DFT results

* TiNb8 (No. 139), -2.4% equibiaxial strain in (100): r²SCAN density of states within about 0.2 eV of the Fermi energy 1.457 states/eV per atom, E_strained − E_unstrained 16.00 meV per atom, average of the two in-plane principal stresses (tension taken as positive) -6.060 GPa